DFT results

Al2Rh3W in No. 123, (101) face, d_slab = 11.0 Å / r²SCAN+SOC / vacuum work function: 3.99 eV
CoCr2Se4 in No. 12, (110) face, d_slab = 3.4 Å / r²SCAN+rVV10 / vacuum work function: 5.02 eV